## ScPS4 (scandium thiophosphate) (I-4)
r²SCAN+rVV10 results
density: 2.44 g/cm^3
atomization energy per atom: 4.27 eV per atom

## orthorhombic LaInO3 (Pnma)
r²SCAN results
B0: 159 GPa